DFT results

With r2SCAN, we obtain for V12AlAs3 (Pmmm) a reflectance (450 nm) of 60 %, a reflectance (550 nm) of 60 %, a reflectance (633 nm) of 62 % and a reflectance (650 nm) of 61 %. Calculations on InPt2Ge (Pbcm, orthorhombic) with r2SCAN yield a colour CIELAB (L*) of 78, a colour CIELAB (a*) of 2, a colour CIELAB (b*) of 1 and a colour CIELAB (C*) of 2.